Compound, Symmetry, Case, Functional, Formation energy [eV]
Pt₂AuCu₉, P4/mmm, "neutral Pt_Cu (site 4 of 4), 48-site supercell, all Δμ = 0 relative to the elemental phases", r2SCAN, 0.0